r2SCAN+rVV10 with HSE06 band edges predicts that a tetragonal CuAl2(110) contact on cubic C(100) (remark: this method failed a lab check: a barrier's change between two metals on one substrate) has an n-type SBH of 4.53 eV and a p-type SBH of 0.77 eV.

r2SCAN with HSE06 band edges predicts that the interface between Ni2P and Si(001) (remark: this method failed its lab check) has an n-type SBH of 0.58 eV and a p-type SBH of 0.54 eV.

r2SCAN+rVV10 with HSE06 band edges predicts that a 1T'-MoTe2(001) contact on cubic BP(110) (remark: this method failed a lab check: a barrier's change between two metals on one substrate) has an n-type SBH of 0.95 eV and a p-type SBH of 1.00 eV.

r2SCAN with HSE06 band edges gives the interface between TaSi2 and Si(110), with segregated Ba (remark: this method failed its lab check) an n-type SBH of 0.46 eV and a p-type SBH of 0.66 eV.

r2SCAN with HSE06 band edges predicts that Ta2Co on β-Ga2O3(100) (remark: this method failed its lab check) has an n-type SBH of 0.16 eV and a p-type SBH of 4.03 eV.

r2SCAN+rVV10 with HSE06 band edges predicts that a hexagonal Zr(10-10) contact on cubic CdTe(110) (remark: this method failed a lab check: a barrier's change between two metals on one substrate) has an n-type SBH of 0.00 eV and a p-type SBH of 1.29 eV.

r2SCAN with HSE06 band edges gives MgLa on 6H-SiC(0001) (remark: this method failed its lab check) an n-type SBH of 1.17 eV and a p-type SBH of 1.74 eV.

r2SCAN with HSE06 band edges predicts that the interface between Hf3Si2 and ZnTe(110) (remark: this method failed a lab check: a barrier's change between two contacts on one III–V crystal; this method failed a lab check: a barrier's change between two nitrides or other such compounds on Si or Ge) has an n-type SBH of 0.90 eV and a p-type SBH of 1.06 eV.

r2SCAN with HSE06 band edges predicts that the interface between Nb3Pb and AlN(0001) (remark: this method failed its lab check) has an n-type SBH of 2.51 eV and a p-type SBH of 3.10 eV.

r2SCAN with HSE06 band edges gives the interface between Mn5Si3 and Si(111) (remark: this method failed its lab check) an n-type SBH of 0.61 eV and a p-type SBH of 0.51 eV.

r2SCAN+rVV10 with HSE06 band edges predicts that a C15 MgCu2(111) contact on trigonal ZrSe2(0001) (remark: this method failed a lab check: a barrier's change between two metals on one substrate) has an n-type SBH of 0.13 eV and a p-type SBH of 0.71 eV.

r2SCAN+rVV10 with HSE06 band edges predicts that the interface between Ag(111) and BAs(110) has an n-type SBH of 1.54 eV.

r2SCAN with HSE06 band edges predicts that ErSi on AlP(110) (remark: this method failed a lab check: a barrier's change between two contacts on one III–V crystal; this method failed a lab check: a barrier's change between two nitrides or other such compounds on Si or Ge; 4f levels left out) has an n-type SBH of 0.47 eV and a p-type SBH of 1.79 eV.

r2SCAN+rVV10 with HSE06 band edges predicts that a tetragonal Sn(110) contact on orthorhombic SnS(100) (remark: this method failed a lab check: a barrier's change between two metals on one substrate) has an n-type SBH of 0.69 eV and a p-type SBH of 0.54 eV.

r2SCAN with HSE06 band edges predicts that the interface between VB and ZnO(0001) (remark: this method failed its lab check) has an n-type SBH of -0.34 eV and a p-type SBH of 2.84 eV.

r2SCAN+rVV10 with HSE06 band edges gives a C15 ScNi2(100) contact on SiO2(001) (I-42d) (remark: this method failed a lab check: a barrier's change between two metals on one substrate) an n-type SBH of 2.25 eV and a p-type SBH of 5.58 eV.

r2SCAN+rVV10 with HSE06 band edges predicts that a tetragonal Pd4S(110) contact on hexagonal BeO(10-10) (remark: this method failed a lab check: a barrier's change between two metals on one substrate) has an n-type SBH of 5.65 eV and a p-type SBH of 3.94 eV.

r2SCAN with HSE06 band edges predicts that the interface between NbRh3 and InAlP2(001) (remark: this method failed its lab check) has an n-type SBH of 0.84 eV and a p-type SBH of 1.39 eV.

r2SCAN with HSE06 band edges gives the interface between MgEr and GaP(001) (remark: this method failed its lab check; 4f levels left out) an n-type SBH of 0.74 eV and a p-type SBH of 1.50 eV.

r2SCAN+rVV10 with HSE06 band edges predicts that a β-Mo2N(101) contact on fluorite CaF2(111) (remark: this method failed a lab check: a barrier's change between two metals on one substrate) has an n-type SBH of 2.39 eV and a p-type SBH of 7.10 eV.

r2SCAN with HSE06 band edges predicts that the interface between IrO2 and diamond(111) (remark: this method failed its lab check) has an n-type SBH of 4.28 eV and a p-type SBH of 1.02 eV.

r2SCAN+rVV10 with HSE06 band edges predicts that a cubic VH2(110) contact on cubic Gd2O3(110) (remark: this method failed a lab check: a barrier's change between two metals on one substrate; 4f levels left out) has an n-type SBH of 1.62 eV and a p-type SBH of 3.77 eV.

r2SCAN with hybrid band edges gives the a-Al0.7Lu0.3O0.91N0.39–GaN interface (remark: a learned potential made the glass; this method failed a lab check: barrier for electrons) a conduction band offset (CBO, Al0.7Lu0.3O0.91N0.39 relative to GaN) of 1.542 eV.

r2SCAN+rVV10 with HSE06 band edges predicts that a hexagonal ZrNi3(10-11) contact on fergusonite GdNbO4(110) (remark: this method failed a lab check: a barrier's change between two metals on one substrate; 4f levels left out) has an n-type SBH of 1.25 eV and a p-type SBH of 3.94 eV.